DFT results

Crystal, Space group, Case, Functional, Remark, Result
RbAu2PS4, "I222, no. 23", -, DFT-r2SCAN, -, E_form -0.6 eV per atom
purple plague (AuAl2), Fm-3m, -0.5% biaxial strain in the (111) plane, PET-OMat-S (machine-learned potential), -, lowest Γ-point phonon frequency excluding acoustic modes (imaginary reported as negative) 205.4 cm-1
ScIn2AlN4, "Amm2, no. 38", -, PET-MAD-S 1.6 (machine-learned potential), -, E_form -0.9 eV per atom
SnGeSi3, R3m, -, DFT-PBEsol, without LO-TO splitting, top zone-centre optical mode 463 cm-1
ThSiSe, "I4/mmm, no. 139", strained +1.5% in shear between [110] and [001], DFT-HSE06, -, lowest Γ-point phonon frequency excluding acoustic modes (imaginary reported as negative) -242.7 cm-1
LaZrBiO6, P312, on the lattice of LaZrSbO6, DFT-r2SCAN, -, average nearest-neighbor distance 2.119 angstrom; average distance from the Bi site to its 6 nearest neighbors 2.081 angstrom
HfPd6Zn, "P4/mmm, no. 123", -, DFT-HSE06, without LO-TO splitting, top zone-centre optical mode 203 cm-1
SbTe5, "P2/m, no. 10", -, DFT (LDA), doubtful: it includes the strain energy of another functional's geometry, E_form 0.0 eV per atom
La6InAgZn4, "I4/mmm, no. 139", -, r2SCAN+SOC, -, E_form -0.4 eV per atom
InGa5Al2P8, "R3m, no. 160", -, DFT-PBEsol, -, average volume per atom 21 A^3/atom
AgBiF4, "I41/amd, no. 141", -, DFT-HSE06, -, calculated energy gap 4.9 eV
Hf2MoAg, "P4/mmm, no. 123", -, DFT-r2SCAN, -, average volume per atom 19 A^3/atom